First-principles data

[DFT (LDA)] 1T-HfSe2 (P-3m1), sheet, 5 layers: CBM depth below vacuum = 5.38 eV
[DFT (r2SCAN)] Al5P3N2 (R3m), (11-20) surface, 3.6 Å film: CBM depth below vacuum = 3.45 eV
[HSE06@PBE] BN (P-6m2), two-dimensional structure, 4 layers (remark: doubtful): CBM depth below vacuum = 1.00 eV; vs lab value: BN (cubic, F-43m): electron affinity = -0.3 eV
[DFT (LDA)] Li2Bi2Se3S(100) surface (Imm2), 5.6 Å film: CBM depth below vacuum = 4.19 eV
[PBE+D3(BJ)] ZrSn2S6 (C2/m), two-dimensional structure, 1 layer: CBM depth below vacuum = 5.63 eV
[DFT (r2SCAN)] Zr2S2TeSe, two-dimensional structure: CBM depth below vacuum = 5.12 eV
[DFT (PBEsol)] SnSeS, (110) film, about 8 Å thick ({100} on the underlying cubic axes), with Te for the outermost S: CBM depth below vacuum = 5.00 eV
[MS2] AlBNP(11-20) surface (P3m1), 7.9 Å film: CBM depth below vacuum = 3.26 eV
[DFT (r2SCAN)] trirutile FeTa2O6(100) surface, 7.2 Å film: CBM depth below vacuum = 4.88 eV
[DFT (r2SCAN)] In3Al2As2Sb3(100) surface (Imm2), 6.7 Å film: CBM depth below vacuum = 4.65 eV
[DFT (PBE)] ZnGaPS(11-20) surface (R3m), 7.6 Å film: CBM depth below vacuum = 3.70 eV
[DFT (PBEsol)] ordered Sn0.5Si0.5O2, (010) slab, about 9 Å thick ({100} on the underlying tetragonal axes), with Se for the outermost O: CBM depth below vacuum = 4.82 eV